First-principles data

At the MACE-MPA-0 (machine-learned potential) level, Al3CuRu2 (space group #65) (remark: without LO-TO splitting) shows a highest-frequency Γ mode without LO–TO splitting of 374 cm⁻¹. According to GGA-PBEsol, the (100) face of In6Mg2Sr (space group #71) (8.9 Å thin film) has a density of electronic states g(E) within roughly 0.2 eV on either side of the Fermi level of 0.490 states/eV per atom.